First-principles data

| Crystal | Case | Method | Remark | Base-10 logarithm of the Arrhenius A factor for reaction from the adsorbed precursor state in s⁻¹ at 400 °C | log10 of the first-order rate constant for reaction of the adsorbed species, in s⁻¹, at 400 °C |
|---|---|---|---|---|---|
| clean tungsten (110) surface | reaction MoCl5 → MoCl4* + Cl* at a full inhibitor layer of (dimethylamino)dimethyl(3,3,3-trifluoropropyl)silane (bound by SiMe2(C2H4CF3)(NMe2) → SiC6H13NF3* + CH3*; 1.3 per nm²), less one molecule per cell,, lateral cell area 1.48 nm², under 10 Pa of gas | transition-state theory on r2SCAN+rVV10 | not checked against measurements; a higher saddle may lie on the way; an unconfirmed saddle; with estimated vibrations | 13.2 | 11.4 |